First-principles data

| Compound | Symmetry | Case | Functional | Result |
|---|---|---|---|---|
| wurtzite InSb | P63mc | +1.6% biaxial strain in the (0001) plane, other dimensions held | DFT (PBE) | energy relative to the unstrained cell 5.008 meV/atom; mean in-plane stress, positive in tension 1.342 GPa |
| InAlPAs | Pmm2 | +1.5% biaxial strain in the (001) plane, other dimensions held | MACE-MPA-0 (machine-learned potential) | energy relative to the unstrained cell 5.360 meV/atom; mean in-plane stress, positive in tension 2.234 GPa |
| AgTlTe | Pnma | +1.6% biaxial strain in the (001) plane, other dimensions held | PET-OMAD-S (machine-learned potential) | energy relative to the unstrained cell 3.663 meV/atom; mean in-plane stress, positive in tension 1.300 GPa |
| PbZnTe<sub>2</sub> | - | nanosheet, under an in-plane biaxial strain of -0.5% | DFT (PBE) | energy relative to the unstrained cell 0.441 meV/atom; mean in-plane stress, positive in tension -0.301 N/m |